Computed values

formula  symmetry  theory  remark  frequency of the most intense infrared-active mode [cm-1]
CuTi2O2(PO4)2  P21/c  r²SCAN+U  with a line 94% as strong at 670 cm⁻¹  1047